We ran r2SCAN on FeAsS (P21/c) and found that its minimum first-shell distance around Fe is 2.178 angstrom and its longest Fe bond length in the first coordination shell is 2.673 angstrom.
We ran r2SCAN on D019 SnFe3 (P63/mmc) (+1.8% shear, axes [11-20] and [0001]) (remark: doubtful: two programs disagree under PBEsol) and found that its minimum first-shell distance around Fe is 2.476 angstrom.